First-principles data

- 4H-SiC (space group P63mc), C on Si's site next to P on Si's site, 4H polytype, charge 0, spin 1/2, on the quasi-cubic site of Si and the quasi-cubic site of Si, about C1 symmetry: hybrid DFT (HSE06) (remark: this charge is never the stable one) net spin on all the C atoms 0.74 electrons, net spin on all the P atoms 0.00 electrons, net spin on all the Si atoms 0.25 electrons